Calculated properties

At the N12-SX level, ZnCd2HgTe4 (P-42m) (remark: doubtful: it includes the strain energy of another functional's geometry) shows a mixing enthalpy with respect to P-43m ZnHg3Te4 and P-43m ZnCd3Te4 of 0.802 meV/atom.